Simulation summary

## wurtzite GaN, interstitial nickel, charge +2, spin 1, about C3v symmetry, nucleus: Ga with 4 N at 1.91 to 2.01 Å and 1 Ni at 2.63 Å, 2.63 Å from the atom with the most spin, mean of 3 alike
PBEsol on HSE06 geometries results
remark: the sign means little, as η is near 1
⁶⁹Ga quadrupole coupling constant: 22.1 MHz

## InGaZnO4 (indium gallium zinc oxide) [P2/m], complex formed by a vacant gallium site and silicon substituting for gallium, Ga and Zn ordered in rows, charge -1, spin 1/2, about C1 symmetry, nucleus: Ga with 5 O at 1.85 to 2.20 Å, 1.89 Å from the atom with the most spin
r²SCAN on HSE06 geometries results
remark: this charge is never the stable one
⁶⁹Ga quadrupole coupling constant: -13.4 MHz
spin density integrated over the atom's Voronoi cell: -0.010 electrons

## beta-Ga2O3, copper substituting for gallium, charge +1, spin 3/2, on the Ga site with 6 O at a mean 2.00 Å, about Cs symmetry, nucleus: Ga with 4 O at 1.81 to 1.93 Å, 3.48 Å from the atom with the most spin, mean of 2 alike
r²SCAN on HSE06 geometries results
⁶⁹Ga quadrupole coupling constant: 32.9 MHz
spin density integrated over the atom's Voronoi cell: -0.004 electrons

## wurtzite ZnO [P63mc], Ga on Zn's site next to a vacancy of Zn, charge +1, spin 1, about Cs symmetry, nucleus: Ga with 4 O at 1.81 to 1.90 Å, part of the defect, 4.77 Å from the atom with the most spin
PBEsol on HSE06 geometries results
⁶⁹Ga quadrupole coupling constant: -19.8 MHz
spin density integrated over the atom's Voronoi cell: 0.000 electrons